{"formula": "Cd6Te5Se", "sg": "P31m, No. 157", "xc": "PBEsol", "mh* (harmonic average over directions) [m_0]": 0.164, "Voigt–Reuss–Hill shear modulus [GPa]": 13.86, "Hill Young's modulus EH [GPa]": 37.52, "highest Γ-point phonon frequency of the simulation cell [cm-1]": 175.2, "mixing energy relative to CdSe and CdTe in the P63mc structure [meV/atom]": 4.282, "isotropic Poisson ratio (VRH)": 0.353}
{"formula": "ordered LaOBr0.25Cl0.25I0.5", "sg": "I4mm, No. 107", "xc": "r2SCAN", "remark": "doubtful: it relaxed to a cell whose proportions differ from the given one's by over 8%", "mh* (harmonic average over directions) [m_0]": 0.794, "highest Γ-point phonon frequency of the simulation cell [cm-1]": 531.2, "mixing energy relative to La2O2ClI and La2O2BrI in the P4mm structure [meV/atom]": 2.464}